Computed values

Formula & Symmetry & Functional & Reciprocal of the direction-averaged inverse hole effective mass [m0] \\
\hline
CsTlZn$_{2}$Sb$_{2}$ & #164 & r2SCAN meta-GGA & 0.380 \\